Calculated properties

[r2SCAN meta-GGA] Sr2SeTe [R-3m]: relative energy vs. the P4/mmm polymorph = -25.50 meV per atom
[HSE06 hybrid DFT] magnesium zinc oxide (MgZnO2) [P3m1] (remark: doubtful: it includes the strain energy of another functional's geometry): relative energy vs. the P4/mmm polymorph = -18.32 meV per atom
[rSCAN] Mg3BN3 [P4/mmm], optimization started from an orthorhombic Pmmm cell: relative energy vs. the P4/mmm polymorph = 0.00 meV per atom
[HSE06 hybrid DFT] Ta-Rh compound TaRh [Cmcm] (remark: doubtful: it includes the strain energy of another functional's geometry): relative energy vs. the P4/mmm polymorph = -13.43 meV per atom
[SCAN] Ta-Pt compound TaPt [Cmcm] (remark: doubtful: it includes the strain energy of another functional's geometry): relative energy vs. the P4/mmm polymorph = 96.83 meV per atom
[HSE06 hybrid DFT] Sr2SSe [R3m] (remark: doubtful: it includes the strain energy of another functional's geometry): relative energy vs. the P4/mmm polymorph = 81.33 meV per atom
[HSE06 hybrid DFT] Ti2Ru [Cmcm] (remark: doubtful: it includes the strain energy of another functional's geometry): relative energy vs. the P4/mmm polymorph = -25.64 meV per atom
[HISS] Pd-In-Al compound Pd2InAl [P6_3/mmc] (remark: doubtful: it includes the strain energy of another functional's geometry): relative energy vs. the P4/mmm polymorph = 72.79 meV per atom
[rSCAN] Nb-Ru compound Nb3Ru [Fm-3m] (remark: doubtful: it includes the strain energy of another functional's geometry): relative energy vs. the P4/mmm polymorph = 12.13 meV per atom
[WC] RhPt [Pmmn] (remark: doubtful: it includes the strain energy of another functional's geometry): relative energy vs. the P4/mmm polymorph = -2.09 meV per atom
[DFT-LDA] Mo-Ru-Ni compound Mo2RuNi [Cmmm] (remark: doubtful: it includes the strain energy of another functional's geometry): relative energy vs. the P4/mmm polymorph = 53.09 meV per atom
[r2SCAN meta-GGA] barium strontium telluride (BaSrTe2) [R-3m]: relative energy vs. the P4/mmm polymorph = -16.55 meV per atom